Simulation summary

Crystal & System & Functional & Remark & Result \\
\hline
densified glassy SiO$_{2}$ & one NH3 molecule, at the transition state in the bottleneck of one simulation cell, within a ring of 8 Si and 8 O, centered 1.74 Å from the nearest atom of the unperturbed glass, shortest contact H···O 1.82 Å & r2SCAN+rVV10 & the glass is a bond-switching model; one of the path's saddles is unconfirmed, so the barrier may be too low; a lower path may be missing & harmonic wavenumber of the guest with the glass held still (highest mode) 3550 cm-1; harmonic wavenumber of the guest with the glass held still (2nd highest mode) 3480 cm-1; harmonic wavenumber of the guest with the glass held still (3rd highest mode) 3400 cm-1; harmonic wavenumber of the guest with the glass held still (4th highest mode) 1630 cm-1; harmonic wavenumber of the guest with the glass held still (5th highest mode) 1610 cm-1; harmonic wavenumber of the guest with the glass held still (6th highest mode) 1370 cm-1 \\
dissociative electron capture by gaseous GeH$_{2}$(CO) to form the GeH$_{2}$⁻ anion and neutral CO & - & B2GP-PLYP-D3(BJ)//ωB97X-D3(BJ) & not checked against measurements & thermochemical threshold energy at 0 K -0.29 eV \\
slab model of the tetragonal Hf$_{0.5}$Zr$_{0.5}$O$_{2}$ (110) surface (P42/nmc, free-standing, 8 cation layers) & indices based on a 3.6 × 3.6 × 5.2 Å unit cell, alternating Hf/Zr layers, 2 substitution(s) of 2 F for one O per 26 Å² on each side & r2SCAN+rVV10 & not checked against measurements; it may have no barrier to the lower form; only metastable & mean bond length in cation layer 1 (counted from the face with the higher vacuum level) 2.095 Å; mean bond length in cation layer 2 (counted from the face with the higher vacuum level) 2.138 Å; mean bond length in cation layer 3 (counted from the face with the higher vacuum level) 2.130 Å; mean bond length in cation layer 4 (counted from the face with the higher vacuum level) 2.131 Å; mean bond length in cation layer 5 (counted from the face with the higher vacuum level) 2.150 Å; mean bond length in cation layer 6 (counted from the face with the higher vacuum level) 2.150 Å \\
electron ionization of gaseous B(SH)$_{2}$ with neutral loss of B(SH) to leave SH⁺ and 2 free electrons & - & CCSD(T)//ωB97X-D3(BJ) & not checked against measurements & thermochemical threshold energy at 0 K 13.63 eV \\